crystal  space group  theory  result
Na₂PaSb₂Se₆  #12  r2SCAN+rVV10  electron density-of-states effective mass 2.4 m₀; effective density of states in the conduction band at 300 K 9.5e+19 cm^-3; energy of the next same-spin conduction band above the lowest conduction band 0.19 eV; opposite-spin CB edge relative to the overall CB minimum 0.01 eV; valence band DOS mass 20 m₀; effective DOS N_v (T = 300 K) 2.3e+21 cm^-3
Rb2Ni(SeO4)2·6H2O  P21/c  r2SCAN+U  electron density-of-states effective mass 0.53 m₀; effective density of states in the conduction band at 300 K 9.7e+18 cm^-3; energy of the next same-spin conduction band above the lowest conduction band 0.50 eV; opposite-spin CB edge relative to the overall CB minimum 0.01 eV; valence-band hole effective mass 8.6 m₀; valence band DOS mass 5.4 m₀
Fe₂ZrO₅  #63  r2SCAN+U  electron density-of-states effective mass 35 m₀; effective density of states in the conduction band at 300 K 5.2e+21 cm^-3; energy of the next same-spin conduction band above the lowest conduction band 0.00 eV; valence-band hole effective mass 5.8 m₀; valence band DOS mass 6.5 m₀; effective DOS N_v (T = 300 K) 4.2e+20 cm^-3
Lu2O3  R-3c  DFT (r2SCAN)  electron density-of-states effective mass 0.42 m₀; effective density of states in the conduction band at 300 K 6.7e+18 cm^-3; ΔE to next CB 1.74 eV; valence-band hole effective mass 4.0 m₀; valence band DOS mass 4.9 m₀; effective DOS N_v (T = 300 K) 2.8e+20 cm^-3
LiSb₃O₈  #14  DFT (r2SCAN)  electron density-of-states effective mass 0.35 m₀; effective density of states in the conduction band at 300 K 5.1e+18 cm^-3; ΔE to next CB 1.77 eV; valence-band hole effective mass 1.7 m₀; valence band DOS mass 1.7 m₀; effective DOS N_v (T = 300 K) 5.4e+19 cm^-3
BaPb(SO₄)₂  #26  DFT (r2SCAN)  electron density-of-states effective mass 1.3 m₀; effective density of states in the conduction band at 300 K 3.8e+19 cm^-3; ΔE to next CB 0.80 eV; valence-band hole effective mass 7.5 m₀; valence band DOS mass 6.8 m₀; effective DOS N_v (T = 300 K) 4.5e+20 cm^-3
C₁₈H₃₄N₄NiO₁₄  #2  r2SCAN+rVV10  electron density-of-states effective mass 9.8 m₀; effective density of states in the conduction band at 300 K 7.7e+20 cm^-3; energy of the next same-spin conduction band above the lowest conduction band 0.17 eV; opposite-spin CB edge relative to the overall CB minimum 0.00 eV; valence band DOS mass 13 m₀; effective DOS N_v (T = 300 K) 1.2e+21 cm^-3
Sr₂Bi₂O₂S₃  #12  DFT (r2SCAN)  electron density-of-states effective mass 0.80 m₀; effective density of states in the conduction band at 300 K 1.8e+19 cm^-3; ΔE to next CB 0.79 eV; valence-band hole effective mass 0.57 m₀; valence band DOS mass 0.71 m₀; effective DOS N_v (T = 300 K) 1.5e+19 cm^-3
Ba₂BN₂H  #62  DFT (r2SCAN)  electron density-of-states effective mass 1.1 m₀; effective density of states in the conduction band at 300 K 2.8e+19 cm^-3; ΔE to next CB 0.23 eV; valence-band hole effective mass 2.0 m₀; valence band DOS mass 2.4 m₀; effective DOS N_v (T = 300 K) 9.2e+19 cm^-3
Na₂YIO₆  #14  DFT (r2SCAN)  electron density-of-states effective mass 0.96 m₀; effective density of states in the conduction band at 300 K 2.4e+19 cm^-3; ΔE to next CB 0.00 eV; valence-band hole effective mass 9.4 m₀; valence band DOS mass 21 m₀; effective DOS N_v (T = 300 K) 2.4e+21 cm^-3
ordered Cs₂KSb₀.₅As₀.₅  #187  r2SCAN+rVV10  electron density-of-states effective mass 0.21 m₀; effective density of states in the conduction band at 300 K 2.4e+18 cm^-3; ΔE to next CB 1.48 eV; valence-band hole effective mass 2.3 m₀; valence band DOS mass 4.5 m₀; effective DOS N_v (T = 300 K) 2.4e+20 cm^-3
CsTlPuO4  Imma  DFT (r2SCAN)  electron density-of-states effective mass 9.3 m₀; effective density of states in the conduction band at 300 K 7.1e+20 cm^-3; energy of the next same-spin conduction band above the lowest conduction band 0.00 eV; valence-band hole effective mass 4.8 m₀; valence band DOS mass 9.6 m₀; effective DOS N_v (T = 300 K) 7.4e+20 cm^-3
Cs₃AgF₆  #139  DFT (r2SCAN)  electron density-of-states effective mass 1.4 m₀; effective density of states in the conduction band at 300 K 4.2e+19 cm^-3; ΔE to next CB 4.90 eV; valence-band hole effective mass 2.0 m₀; valence band DOS mass 7.9 m₀; effective DOS N_v (T = 300 K) 5.5e+20 cm^-3
YCl₃  #163  r2SCAN+rVV10  electron density-of-states effective mass 6.6 m₀; effective density of states in the conduction band at 300 K 4.2e+20 cm^-3; ΔE to next CB 0.00 eV; valence-band hole effective mass 1.9 m₀; valence band DOS mass 2.8 m₀; effective DOS N_v (T = 300 K) 1.1e+20 cm^-3
Ra₂PuSnO₆  #225  DFT (r2SCAN)  electron density-of-states effective mass 6.9 m₀; effective density of states in the conduction band at 300 K 4.6e+20 cm^-3; energy of the next same-spin conduction band above the lowest conduction band 0.15 eV; valence band DOS mass 29 m₀; effective DOS N_v (T = 300 K) 3.9e+21 cm^-3; E(VB) − E(VB−1) in the spin channel of the valence-band maximum 0.02 eV
Cu₂FeSiS₄  #31  DFT (r2SCAN)  electron density-of-states effective mass 19 m₀; effective density of states in the conduction band at 300 K 2.1e+21 cm^-3; energy of the next same-spin conduction band above the lowest conduction band 0.00 eV; valence-band hole effective mass 7.1 m₀; valence band DOS mass 10 m₀; effective DOS N_v (T = 300 K) 8.3e+20 cm^-3